- Co3NiSi2 (cobalt nickel silicide) (#31), neutral Co-on-Si antisite (Co_Si) (next to 7 Co and 3 Ni), 24 atoms/cell: SOGGA density of states within about 0.4 eV of the Fermi energy 0.880 states/eV per atom, spin polarization P close to the Fermi level -32.79 %, total magnetic moment per cell 11.16 μ_B, largest atomic spin magnetic moment 1.864 μ_B
- intermetallic LaGa3Al(100) surface (#107), 9.0 Å thick film: r²SCAN+SOC vacuum work function 3.9 eV
- intermetallic Pt2In3 (#164): DFT-r2SCAN density of states within about 0.4 eV of the Fermi energy 0.216 states/eV per atom
- intermetallic PtAl4Ga (#123): DFT-PBEsol calculated energy band gap 0.0 eV
- Fe5Co2 (R-3m): DFT-PBEsol V/N 11 Å³ per atom
- intermetallic Mg2ZrTi(110) surface (#99), 6.3 Å thick film: DFT (LDA) (remark: doubtful: it includes the strain energy of another functional's geometry) surface energy γ 1.4 J m-2
- Ag3Ga2AlSe6 (silver gallium aluminum selenide) (#82), substitutional Sn on the Ga site (Sn_Ga) (site 2 of 3), on 1 of 4 sublattice sites: r²SCAN+D3(BJ) (remark: doubtful: it includes the strain energy of another functional's geometry) ΔE_sub 1.5 eV
- NiNbP2 (nickel niobium phosphide) (#194), substitutional Ta on the Nb site (Ta_Nb), on 1 of 8 sublattice sites: DFT-r2SCAN ΔE_sub 0.2 eV
- Cs3Ag3As2 (cesium silver arsenide) (#166): DFT-r2SCAN Voigt–Reuss–Hill shear modulus 7.79 GPa, polycrystalline Young's modulus (Hill) 20.82 GPa, C11 32.33 GPa, C12 11.72 GPa, C13 16.48 GPa, C33 39.58 GPa
- ZrSnPt3Se10 (zirconium tin platinum selenide) (#156), substitutional As on the Se site (As_Se) (site 7 of 10), on 1 of 30 sublattice sites: GFN1-xTB (tight binding) density of states within about 0.4 eV of the Fermi energy 0.397 states/eV per atom
- Ti4MoC5 (R-3m): DFT-r2SCAN density of states within about 0.4 eV of the Fermi energy 0.244 states/eV per atom
- BaB6 (barium boride) (#221), neutral Ba vacancy defect (Vac_Ba), 28-atom host supercell, B-rich regime: PET-OMat-S (machine-learned potential) E_form 2.0 eV
- CaCu4P2 (P42/mnm), (001) surface, 3.7 Å film: DFT-r2SCAN average distance from each atom to its closest neighbor 2.301 Å, extent of the slab's atomic coordinates along the surface normal 2.488 Å, shortest interatomic distance 2.208 Å
- intermetallic Ti4Au4AlIn3 (#44): SG4 alloy formation enthalpy from the P63/mmc parent compounds TiAuAl and TiAuIn 5.599 meV/atom
- CsPbInCl6 (cesium lead indium chloride) (#149), substitutional Al on the Pb site (Al_Pb), on 1 of 6 sublattice sites: DFT-PBEsol (remark: doubtful) total magnetic moment per cell 0.500 μ_B, largest atomic spin magnetic moment 0.056 μ_B
- VTe2 (vanadium telluride) (#164), substitutional Mn on the vanadium site (Mn_V), on 1 of 9 sublattice sites: DFT-HSE06 density of states within about 0.4 eV of the Fermi energy 0.316 states/eV per atom, spin polarization P close to the Fermi level 24.78 %, total magnetic moment per cell 15.29 μ_B, largest atomic spin magnetic moment 3.876 μ_B